NaCd2AlSe3S (Cm, #8) | r2SCAN+rVV10 (remark: doubtful) | hole mass (harmonic mean over directions) 0.710 m_e
YSc2InN4 (Cmmm) | WC (remark: doubtful) | hole mass (harmonic mean over directions) 0.427 m_e
Hg3GeO4 (P1, #1) | LDA (remark: doubtful) | hole mass (harmonic mean over directions) 1.058 m_e
TiSn2S3Se3 (P3m1) | TM | hole mass (harmonic mean over directions) 0.203 m_e